Simulation summary

formula  symmetry  theory  volume [Å³ per atom]
MgCdZnSnS4  #82  HSE06  25.0